Compound  Space group  Case  Method  Remark  Result  experimental value
orthorhombic Na2Li2Cu6Mg2As4S13  No. 23  (101) surface  r2SCAN  may be polar  E_surf 0.4 J/m^2  -
hexagonal MnTa3Se6  No. 182  (0001) surface  r²SCAN+rVV10  -  E_vac − EF 3.9 eV  -
Sr2Pt8As  Amm2  -  r2SCAN  -  volume per atom 19 Å³ per atom  -
Lu2CuGa3  P3m1  -  r2SCAN  -  B0 90 GPa  -
monoclinic GeNb2Mo2S8  No. 14  -  r²SCAN+rVV10  -  ΔHf -1.0 eV/atom  -
monoclinic AgTiP2S6  No. 5  -  r²SCAN+rVV10  the magnetic order is undecided  max. atomic moment 0.79 μ_B; magnetic polarization J 0.06 T; E(lowest non-FM order) − E(FM) 1 meV per magnetic atom  -
NaH  Pm-3m  -  r²SCAN+rVV10  -  ΔHf -0.2 eV/atom  NaH (rock-salt, Fm-3m): formation enthalpy = -56.3 kJ/mol, or -0.292 eV/atom (298 K)
tetragonal Li3VO4 (lithium orthovanadate)  No. 121  -  r2SCAN  -  B0 71 GPa  -
orthorhombic W5ReSi12  No. 65  (100) surface  the study of adsorption in HSE06+D4 (starting from r²SCAN's structures)  -  ΔE_H* (HSE06+D4) -0.85 eV; ΔE_Cl* (HSE06+D4) -1.42 eV; E_ads(H) − E_ads(Cl) (HSE06+D4) 0.57 eV  -
Y18O18(CN2)6Te2Se  P-31m  -  r2SCAN  -  G-modulus 31 GPa; E-modulus 85 GPa  -
monoclinic KY2(CN)(CN2)3  No. 11  -  r2SCAN  -  theoretical density 2.91 g/cc; energy relative to the most stable decomposition products 83 meV atom⁻¹; cohesion energy 6.01 eV/atom  -
Mg11CdZn12O24  P-3m1  -  r²SCAN+rVV10  -  ΔHf -2.2 eV/atom  -